{"compound": "IrO₂(100) surface", "space_group": "P4₂/mnm", "system": "6.8 Å film", "method": "MACE-MPA-0 (machine-learned potential)", "surface energy [J/m²]": 1.70}
{"compound": "ordered Ga₀.₅Al₀.₅N(112̄0) surface", "space_group": "P3m1", "system": "9.4 Å film", "method": "MACE-MPA-0+D3(BJ) (machine-learned potential)", "surface energy [J/m²]": 2.22}
{"compound": "BiLiO₃(112̄0) surface", "space_group": "R3̄c", "system": "5.4 Å film", "method": "LDA", "surface energy [J/m²]": 1.23}
{"compound": "Pt(001) surface", "system": "7.9 Å film", "method": "PBE+rVV10L", "surface energy [J/m²]": 2.24, "lab value": "Pt (Fm-3m): mean surface energy 2.28 J/m² (at the melting point)"}
{"compound": "trigonal Te", "space_group": "P3121", "system": "(0001) surface, 9.9 Å film", "method": "GGA-PBE", "remark": "doubtful: it includes the strain energy of another functional's geometry", "surface energy [J/m²]": 0.41}
{"compound": "marcasite-type RuAs2", "space_group": "Pnnm", "system": "(100) surface, 5.4 Å film", "method": "PET-MAD-S 1.6 (machine-learned potential)", "surface energy [J/m²]": 2.08}
{"compound": "NiTiSi₂(100) surface", "space_group": "Pmn2₁", "system": "5.7 Å film", "method": "GGA-PBEsol", "surface energy [J/m²]": 1.68}
{"compound": "matlockite PbFCl(100) surface", "system": "8.1 Å film", "method": "GGA-PBEsol", "surface energy [J/m²]": 0.28}
{"compound": "Co2GeSi", "space_group": "P21", "system": "(001) surface, 9.0 Å film", "method": "GGA-PBEsol", "surface energy [J/m²]": 2.23}
{"compound": "CdIn3", "space_group": "P63/mmc", "system": "(0001) surface, 5.4 Å film", "method": "PET-OMat-S (machine-learned potential)", "surface energy [J/m²]": 0.31}
{"compound": "ordered Cd₀.₅Zn₀.₅Se(112̄0) surface", "space_group": "P3m1", "system": "4.1 Å film", "method": "r²SCAN", "surface energy [J/m²]": 0.28}
{"compound": "ordered Zr₀.₅Ti₀.₅O₂(001) surface", "space_group": "P2₁", "system": "10.3 Å film", "method": "MACE-MPA-0 (machine-learned potential)", "surface energy [J/m²]": 2.09}